Calculated properties

compound  symmetry  theory  smallest principal plasma frequency ħω_p [eV]  intermediate-to-maximum principal plasma frequency ratio  solar-weighted absorptance of a planar surface [%]  daylight transmittance at a film thickness of 10 nm [%]  quasi-static Q$_{LSPR}$ (−ε$_1$/ε$_2$) at 633 nm  optical reflectivity at a wavelength of 633 nm [%]
Ti$_8$Sc$_6$ZnMgN$_{16}$  P222, No. 16  r2SCAN  4.01  0.96  54  63  0.00  13
Zr$_{15}$MgLi$_4$N$_{20}$  Pm, No. 6  r2SCAN  2.70  0.72  55  79  0.00  12